Calculated properties

Formula & Space group & Case & Method & Result & lab value \\
\hline
MoIr & P-6m2, #187 & - & DFT-PBE & computed bandgap energy 0.00 eV & MoIr (Pmma): band gap = 0 eV (a metal, no gap) \\
Mo3ReS8 & Cm, #8 & two-dimensional crystal, 1L & PBE+D3(BJ) & ΔHf -0.77 eV/atom & - \\